When carbon on the aluminum site in aluminum nitride (AlN) (charge 0, spin 1/2, about Cs symmetry, nucleus: Al with 4 N at 1.87 to 1.94 Å, 2.62 Å from the atom with the most spin, mean of 2 alike) is calculated with HSE, the aluminum-27 nuclear quadrupole coupling eQV_zz/h is 3.93 MHz, the asymmetry parameter of the electric-field-gradient (EFG) tensor is 0.55, the net unpaired spin inside the atomic Voronoi polyhedron is 0.028 electrons, the s-orbital spin population in the atom's PAW sphere is 0.004 electrons, the site-projected net spin of p character (PAW sphere) is 0.004 electrons and the d-orbital spin population in the atom's PAW sphere is 0.006 electrons.
We ran ωB97M-V/SMD//B3LYP-D4 on the first transition state in the aqueous cleavage of the Si-N bond of SiCl(OH)2-NHSiH3 (a cluster model of nitride with leftover Cl) by acid hydrolysis with H3O⁺ (3 further explicit waters, etchant at 1 mol/L, associative path; at this point: Si-O forms) and found that its Si-N WBO (bond to leaving group) is 0.55, its IAO atomic charge at the Si centre is 1.70 e, its IAO partial charge of the leaving nitrogen atom is -0.95 e and its Wiberg index of the developing Si···O bond is 0.21.
We ran PBE0-D3(BJ)/SMD//B3LYP-D4 on Si–Si bond cleavage by water in the Si cluster model SiH$_{2}$(OH)-SiH$_{2}$SiH$_{3}$ in the aqueous phase (adduct-free direct route in pure H₂O, 3 explicit waters in addition to the reactants) (remark: this method missed its lab check) and found that its Gibbs energy of activation at 25 °C taken as the largest increase from the reactants or any preceding minimum is 91.4 kJ/mol and its log10 of the reaction rate per bond in 1/s from the Eyring equation for pure water at 25 °C is -3.2.
When the reaction F* + SiMe3(NMe2) → NMe2* + SiMe3F (SiMe3(NMe2) = (dimethylamino)trimethylsilane) on Al$_{2}$O$_{3}$ (amorphous, 7.2 surface F per nm²) (surface cell area 1.11 nm²) is calculated with ωB97M-V//r2SCAN+rVV10 (remark: not checked against measurements; one patch of a glass that a learned potential made; other bonds change too; the slab has a lower form), the ΔE$_{rxn}$ (separated reactants → adsorbed products) is -0.42 eV, the reaction energy from the separated reactants to the separated products is 0.59 eV and the energy required to desorb the gaseous product is 1.02 eV.
We ran LAK + defect scattering theory on interstitial carbon in tantalum disilicide (TaSi$_{2}$) [P6$_{2}$22] (remark: not checked against measurements) and found that its isotropic average of the dilute-limit defect resistivity per at.% is 51.5 μΩ cm per at.%.
We ran RPBE on r2SCAN geometries on one impact of a neutral 35 eV Ar atom on fluorinated monoclinic HfO$_{2}$($\bar{1}$11) surface with 18.3 F atoms per nm² (incident along the normal, aimed at a point 0.1 Å from the highest Hf atom, on a line that passes 0.54 Å from F 1.8 Å above the top and 0.10 Å from Hf at the top, slab at 0 K, at the moment of the greatest force on the projectile) (remark: not checked against measurements; one trajectory, not a mean) and found that its relative potential energy (reference: substrate at rest, projectile far from the surface) is 12.59 eV.
We ran r2SCAN+rVV10 on pyrrole adsorbed on bare anatase TiO2(101) (molecular adsorbate, areal density 0.86 nm⁻²) and found that its adsorption-induced deformation energy of the surface is 0.16 eV, its energy cost of distorting the adsorbate from its free geometry to its adsorbed geometry is 0.04 eV, its adsorbate-slab interaction energy, excluding deformation energies is -1.08 eV and its ΔE$_{c}$,nl on adsorption (nonlocal dispersion term) is -0.33 eV.
When a Ga atom (neighbours O at 1.82, 1.84, 1.84 and 1.95 Å; nearest metal Ga at 2.89 Å; 3.9 Å from the defect) at an O vacancy (charge +1; the missing O was bonded to 2 Ga and 1 Zn; nearest metals Ga at 1.8 Å, Zn at 2.0 Å, Ga at 2.7 Å, Ga at 3.5 Å and Ga at 3.6 Å) in non-crystalline Ga-Zn oxide of metal composition Ga:Zn = 1:1 is calculated with HSE06 on r2SCAN geometries (remark: not checked against measurements; a learned potential made the glass; this method's Ga and In couplings were 30 to 70% too small in two measured radicals; the isotropic part lacks core polarization; this form is never the stable one in HSE06), the Fermi contact term of the ⁶⁹Ga nucleus is 18.2 MHz, the ⁶⁹Ga principal hyperfine coupling (smallest in magnitude) is 17.5 MHz, the principal ⁶⁹Ga hyperfine coupling constant of intermediate magnitude is 18.3 MHz and the largest-magnitude principal value of the ⁶⁹Ga hyperfine tensor is 18.8 MHz.